Calculated properties

Q: What does r²SCAN give for a Ru<sub>2</sub>P/GaAs(001) stack?
A: The interface energy per unit area is 0.94 J/m2.

Q: What does r2SCAN+rVV10 with HSE06 band edges give for P-3m1 SrMg2N2(0001) on P6322 CaTa4O11(11-20)?
A: The valence band offset (SrMg<sub>2</sub>N<sub>2</sub> relative to CaTa<sub>4</sub>O<sub>11</sub>) is 2.05 eV and the conduction band offset (SrMg<sub>2</sub>N<sub>2</sub> relative to CaTa<sub>4</sub>O<sub>11</sub>) is 0.05 eV.